Simulation summary

CdAlSbTe (R3m), on the lattice of ZnAlSbTe by r²SCAN → mean distance to the nearest neighbour 2.614 Å, mean distance from the Cd site to its 4 nearest neighbours 2.728 Å
yttrium lanthanum silicide (Y₂LaSi₆) (P6/mmm), on the lattice of Ca2LaSi6 by GGA-PBEsol → mean distance to the nearest neighbour 2.602 Å, mean distance from the Y site to its 12 nearest neighbours 3.149 Å
Sr2Lu2Cu2Se3S3 (Cm), +3% uniaxial strain along [010], other dimensions held by r²SCAN → mean distance to the nearest neighbour 2.548 Å, shortest distance from Lu to its first shell of neighbours 2.685 Å, longest distance from Lu to its first shell of neighbours 3.375 Å
ordered K₀.₂₅Rb₀.₇₅ClF (Amm2), +5.4% shear strain between [001] and [100] by HSE → mean distance to the nearest neighbour 2.420 Å, shortest distance from Cl to its first shell of neighbours 2.036 Å, longest distance from Cl to its first shell of neighbours 2.508 Å
lithium niobite (LiNbO₂), +3% uniaxial strain along [11-20], other dimensions held by r²SCAN → mean distance to the nearest neighbour 2.104 Å, shortest distance from O to its first shell of neighbours 2.096 Å, longest distance from O to its first shell of neighbours 2.159 Å
Ti-Ru-Ni-Al compound TiRuNiAl (F4̄3m), on the lattice of TiFeNiAl by r²SCAN → mean distance to the nearest neighbour 2.528 Å, mean distance from the Ru site to its 8 nearest neighbours 2.528 Å
ScAl2B2N5 (Imm2), on the lattice of GaAl2B2N5 by HSE → mean distance to the nearest neighbour 1.681 Å, mean distance from the Sc site to its 4 nearest neighbours 2.015 Å
Zr-V-Al compound ZrVAl₂ (I4/mmm), on the lattice of TiVAl2 by r²SCAN → mean distance to the nearest neighbour 2.740 Å, mean distance from the Zr site to its 12 nearest neighbours 2.770 Å
Zn4SnSe5 (I4/mmm), on the lattice of Cd4SnSe5 by r²SCAN → mean distance to the nearest neighbour 2.644 Å, mean distance from the Zn site to its 6 nearest neighbours 2.854 Å
ordered Mg₀.₆Cd₀.₄O (I4/mmm), on the lattice of Mg3Zn2O5 by r²SCAN → mean distance to the nearest neighbour 2.003 Å, mean distance from the Cd site to its 6 nearest neighbours 2.190 Å
AsH (P2₁/m) by rev-vdW-DF2 (remark: doubtful) → mean distance to the nearest neighbour 1.538 Å, lattice constant a 4.222 Å
33R-SiC (R3m), +3% biaxial strain in the (0001) plane, other dimensions held by r²SCAN → mean distance to the nearest neighbour 1.901 Å, shortest distance from C to its first shell of neighbours 1.898 Å, longest distance from C to its first shell of neighbours 1.933 Å
titanium tungsten vanadium carbide (TiWVC₃) (P3m1), +1% biaxial strain in the (10-10) plane, other dimensions held by r²SCAN → mean distance to the nearest neighbour 2.137 Å, shortest distance from W to its first shell of neighbours 2.165 Å, longest distance from W to its first shell of neighbours 2.177 Å
calcium vanadium oxide (CaVO₃) (R3c), on the lattice of CaNbO3 by r²SCAN → mean distance to the nearest neighbour 1.935 Å, mean distance from the V site to its 6 nearest neighbours 2.042 Å
Ba-Ca-Ni compound BaCaNi (P2₁/m), +2% uniaxial strain along [100], other dimensions held by r²SCAN → mean distance to the nearest neighbour 2.809 Å, shortest distance from Ni to its first shell of neighbours 2.418 Å, longest distance from Ni to its first shell of neighbours 2.418 Å
ordered Ga₀.₇₅Al₀.₂₅P (P4̄m2), +1.5% biaxial strain in the (001) plane, other dimensions held by r²SCAN → mean distance to the nearest neighbour 2.385 Å, shortest distance from P to its first shell of neighbours 2.385 Å, longest distance from P to its first shell of neighbours 2.389 Å